At the Meep, on r²SCAN+U with the gap of HSE06 level, Ba1 Ni4 O8 (R-3m) shows a wire grid polarizer contrast ratio at 193 nm of 10.7 dB and a pass-axis transmittance of the wire grid at 193 nm of 25 %.
At the Meep, on r²SCAN+U with the gap of HSE06 level, Cr1 K1 O2 (R-3m) shows a wire grid polarizer contrast ratio at 193 nm of 17.4 dB and a pass-axis transmittance of the wire grid at 193 nm of 29 %.
According to Meep, on r²SCAN, Ru2FeSi (Fm-3m) has a wire grid polarizer contrast ratio at 193 nm of 23.6 dB and a pass-axis transmittance of the wire grid at 193 nm of 28 %.
At the Meep, on r²SCAN level, In2 Ir1 Mg1 (Cmcm) shows a wire grid polarizer contrast ratio at 193 nm of 14.1 dB and a pass-axis transmittance of the wire grid at 193 nm of 28 %.